Calculated properties

crystal & symmetry & system & method & result \\
\hline
CsAuHgTeSe & No. 39 & (1+1) SL & PET-OMat-S (machine-learned potential) & ΔHf -0.5 eV/atom \\
TiCuAu & No. 191 & (1+1) SL & PBEsol+SOC & theoretical electronic band gap 0.0 eV \\